Bi₂Br₅I (space group #1)
functional: HISS
computed band gap: 3.72 eV

Al₃As₂GaP₂ (space group #38)
functional: GGA-PBEsol
volume: 21.6 Å³ per atom

AlBa₂PSi (space group #11)
functional: r2SCAN+D3(BJ)
hole mass (harmonic mean over directions): 0.306 m_e

As₆La₅Y (010) (space group #12), 6.4 Å thin film
functional: r²SCAN
density of states within about 0.2 eV of the Fermi level: 0.461 states/eV per atom